DFT results

LiIn(IO₃)₄ (P1̄) by r2SCAN+rVV10 => nearest-neighbour I–O distance 1.80 Å, nearest-neighbour Li–O distance 2.08 Å, nearest-neighbour In–O distance 2.14 Å
LiV2O5 (Cmc21) by r2SCAN+U => nearest-neighbour V–O distance 1.59 Å, nearest-neighbour Li–O distance 1.96 Å
Zn3Sb4O6F6 (I-43m) by r²SCAN => nearest-neighbour Sb–O distance 1.99 Å, nearest-neighbour Zn–F distance 2.04 Å
hafnium vanadium phosphide HfVP (Pnma) by r²SCAN => nearest-neighbour V–P distance 2.42 Å, nearest-neighbour Hf–P distance 2.64 Å
Na2Ti4O9 (C2/m) by r²SCAN => nearest-neighbour Ti–O distance 1.70 Å, nearest-neighbour Na–O distance 2.37 Å
Cd2Ge2AsP3 (C2) by r²SCAN => nearest-neighbour Ge–P distance 2.34 Å, nearest-neighbour Ge–As distance 2.43 Å, nearest-neighbour Cd–P distance 2.56 Å
HfTi3N4 (Cmmm) by r²SCAN => nearest-neighbour Ti–N distance 2.13 Å, nearest-neighbour Hf–N distance 2.19 Å
LiAsF₆·H₂O (Imma) by r²SCAN => nearest-neighbour H–O distance 0.97 Å, nearest-neighbour As–F distance 1.73 Å, nearest-neighbour Li–F distance 2.03 Å
lithium ytterbium tungsten oxide LiYbW₂O₈ (P2/c) by r²SCAN => nearest-neighbour W–O distance 1.78 Å, nearest-neighbour Li–O distance 2.03 Å, nearest-neighbour Yb–O distance 2.19 Å
bismuth thorium telluride BiThTe (P4/nmm) by r2SCAN+rVV10 => d_NN(Bi–Bi) 3.18 Å, nearest-neighbour Th–Te distance 3.29 Å
Sb₂SeS₂ (R3̄m) by r2SCAN+rVV10 => nearest-neighbour Sb–S distance 2.67 Å, nearest-neighbour Sb–Se distance 2.98 Å
sodium iridium oxide Na₄IrO₄ (I4/m) by r²SCAN => nearest-neighbour Ir–O distance 1.91 Å, nearest-neighbour Na–O distance 2.27 Å
Rb2Sr(SeO4)2 (R-3m) by r²SCAN => nearest-neighbour Se–O distance 1.64 Å, nearest-neighbour Sr–O distance 2.63 Å, nearest-neighbour Rb–O distance 2.74 Å
calcium molybdenum fluoride CaMoF₅ (C2/c) by r2SCAN+U => nearest-neighbour Mo–F distance 2.03 Å, nearest-neighbour Ca–F distance 2.19 Å
alpha-BaZn₂As₂ by r²SCAN => nearest-neighbour Zn–As distance 2.50 Å, nearest-neighbour Ba–As distance 3.28 Å
Ba4CaMn2MoO12 (R3m) by r2SCAN+U => nearest-neighbour Mn–O distance 1.82 Å, nearest-neighbour Mo–O distance 1.82 Å, nearest-neighbour Ca–O distance 2.18 Å, nearest-neighbour Ba–O distance 2.73 Å
mercury beryllium selenide Hg₃BeSe₄ (I4̄2m) by r2SCAN+rVV10 => nearest-neighbour Be–Se distance 2.24 Å, nearest-neighbour Hg–Se distance 2.65 Å
MnCO3 (P2/c) by r2SCAN+U => nearest-neighbour C–O distance 1.28 Å, nearest-neighbour Mn–O distance 2.16 Å
K₃B₆O₁₀Cl (KBOC) (R3m) by r²SCAN => nearest-neighbour B–O distance 1.36 Å, nearest-neighbour K–O distance 2.77 Å, nearest-neighbour K–Cl distance 3.26 Å
double perovskite Sr₂HoRuO₆ by r²SCAN => nearest-neighbour Ru–O distance 1.96 Å, nearest-neighbour Ho–O distance 2.20 Å, nearest-neighbour Sr–O distance 2.53 Å
AgAsSe₂ (R3̄m) by r²SCAN => nearest-neighbour As–Se distance 2.73 Å, nearest-neighbour Ag–Se distance 2.83 Å
Ta₂O₃(SeO₄)₂ (R3̄m) by r2SCAN+rVV10 => nearest-neighbour Se–O distance 1.59 Å, nearest-neighbour Ta–O distance 1.89 Å
silver zirconium fluoride Ag₃ZrF₇ (Cm) by r²SCAN => nearest-neighbour Zr–F distance 2.04 Å, nearest-neighbour Ag–F distance 2.27 Å
ScZr9O20 (P1) by r²SCAN => nearest-neighbour Zr–O distance 2.05 Å, nearest-neighbour Sc–O distance 2.07 Å
lanthanum titanium arsenide La₃TiAs₅ (P6₃/mcm) by r²SCAN => nearest-neighbour Ti–As distance 2.63 Å, d_NN(As–As) 2.98 Å, nearest-neighbour La–As distance 3.01 Å
calcium copper fluoride CaCu₂F₈ (I422) by r²SCAN => nearest-neighbour Cu–F distance 1.75 Å, nearest-neighbour Ca–F distance 2.35 Å
K2MgF4 (I4/mmm) by r²SCAN => nearest-neighbour Mg–F distance 1.98 Å, nearest-neighbour K–F distance 2.63 Å
CdSiN₂ (Pna2₁) by r²SCAN => nearest-neighbour Si–N distance 1.74 Å, nearest-neighbour Cd–N distance 2.26 Å
calcium nickel fluoride CaNiF₆ (R3̄) by r2SCAN+U => nearest-neighbour Ni–F distance 1.77 Å, nearest-neighbour Ca–F distance 2.28 Å
α-phosphorus(V) nitride (C2/c) by r²SCAN => nearest-neighbour P–N distance 1.55 Å
zinc chromium fluoride ZnCr₂F₁₂ (P1̄) by r2SCAN+U+rVV10 => nearest-neighbour Cr–F distance 1.70 Å, nearest-neighbour Zn–F distance 1.99 Å
Cu₂MgSnSe₄ (copper magnesium tin selenide) (P4̄2m) by r²SCAN => nearest-neighbour Cu–Se distance 2.42 Å, nearest-neighbour Mg–Se distance 2.57 Å, nearest-neighbour Sn–Se distance 2.59 Å